TiN (100), bare, diethylzinc adsorbed on a full inhibitor layer of aniline (bound by aniline → C6H6N* + ½ H2; 4.5 per nm²), 1.78 nm² supercell by transition-state theory on r²SCAN+rVV10 (remark: not checked against measurements; with estimated vibrations) → log10 of the rate constant of molecular desorption in s⁻¹ (150 °C) 12.3
methylated amorphous SiO2 (a model of SiOCH), with 2.8 Si-CH3 and 1.4 OH per nm², dimethylamine adsorbed on a full inhibitor layer of (dimethylamino)trimethylsilane (bound by SiMe3(NMe2) + H* → SiC3H9* + C2H7N; 0.7 per nm²), 1.45 nm² cell by transition-state theory on optB88-vdW//r²SCAN+rVV10 (remark: r2SCAN+rVV10 missed its lab check on layers' densities and losses; one patch of a glass that a learned potential made; the slab may have a lower form) → log10 of the rate constant of molecular desorption in s⁻¹ (150 °C) 11.2, log10 of the rate constant of molecular desorption in s⁻¹ (250 °C) 12.1, log10 of the rate constant of molecular desorption in s⁻¹ (350 °C) 12.6, log10 of the rate constant of molecular desorption in s⁻¹ (450 °C) 12.9